Computed values

Compound	Symmetry	Case	Theory	Remark	Result
bare monoclinic ZrO2(-111)	-	surface O atom (bonded to 2 Zr, and to Zn of the adsorbate; level with the adsorbate-free surface's top heavy atom) beside intact adsorbed ZnEt2, coverage 0.75 per nm²	r2SCAN on r2SCAN+rVV10 geometries	-	ground-state Bader charge of O -1.26 e; O Bader charge (core-hole state, incl. hole charge) -0.79 e
α-alumina	R-3c, rhombohedral	hafnium–carbon defect pair (HfAl–CO), charge 0, spin 1/2, about C1 symmetry, nucleus: O with 4 Al at 1.87 to 1.94 Å, 2.83 Å from the atom with the most spin	DFT-HSE06	the sign means little, as η is near 1	¹⁷O NQCC 2.16 MHz; asymmetry of the EFG tensor 0.97
polar orthorhombic (Pca21) ZrO2 with Sc on 3.12% of the cation sites and V on 3.12% of the cation sites	-	cell and ions relaxed to zero stress, single Zr30ScVO64 SQS cell	r2SCAN+rVV10	-	mean polar displacement of the anions from their fluorite sites 0.264 angstrom
hydroxyl-covered wurtzite-type ZnO(0001) bearing 5.6 bridge-bonded OH groups per square nanometer	-	intact adsorbed C2H4, surface coverage 0.92 nm⁻²	r2SCAN on r2SCAN+rVV10 geometries	the slab has an unscreened polarization field; a bond of the surface opens	ΔVL on adsorption with respect to the adsorbate-free substrate 0.98 eV
amorphous Ga-Zn oxide (Ga:Zn = 1:2)	-	O atom (bonded to 4 Zn at 1.94 to 2.03 Å), defect-free, quenched sample 5	HSE06 on r2SCAN geometries	such values missed their lab check; a learned potential made the glass	¹⁷O NMR quadrupolar coupling parameter C_Q 1.35 MHz
clean silicon (100) surface with p(2×2) dimer buckling	-	band of the Si-Cl stretch of Cl bonded to Si (2 modes per cell) at the reacting site after the step HfCl3* → HfCl2* + Cl* (earlier: HfCl4 dissociates at its bond to Cl), cell covering 1.2 square nanometres	DFT-PBEsol	the product may have lower forms	mean internuclear distance r of the bonds taking part in the stretch 2.084 angstrom
pristine Ge(100) in the p(2×2) buckled-dimer reconstruction after an uptake of 6.3 O atoms nm⁻²	-	recoil ejection of GeO from the surface, kick along the outward normal to the group GeO as a whole with ligands that it shared with its neighbours, which has 1 Ge-O and 1 O-Ge bonds to the surface and whose Ge is outermost, 1.28 nm² cell at 0 K	RPBE on r2SCAN geometries	the same calculation in r2SCAN missed its lab check on differences between elements' cohesive energies	frozen-fragment dissociation energy for loss of neutral GeO 4.43 eV
monoclinic HfO2	P21/c	Nb on Hf's site next to interstitial F, charge -1, spin 1/2, about C1 symmetry, nucleus: Hf with 7 O at 2.05 to 2.26 Å, 3.42 Å from the atom with the most spin	DD-PBE0 on HSE06 geometries	hardly checked against measurements for such a metal; the isotropic part lacks core polarization	¹⁷⁷Hf Fermi contact hyperfine interaction 8.80 MHz; ¹⁷⁷Hf anisotropic hyperfine parameter b (A∥ = a + 2b) 0.64 MHz